Calculated properties

At the r2SCAN+rVV10 level, H2O adsorbed on a full inhibitor layer of butanethiol (bound by BuSH + OH* → C4H9S* + H2O; 3.0 per nm²) on m-ZrO2(-111) hydroxylated with 4.5 bridging OH nm⁻² (1.33 nm² surface unit cell) shows a nearest-neighbour distance from the molecule's O to surface Zr of 2.34 Å, a nearest-neighbour distance from the molecule's H to surface S of 2.22 Å and a net QTAIM (Bader) charge of the adsorbed species of -0.01 e.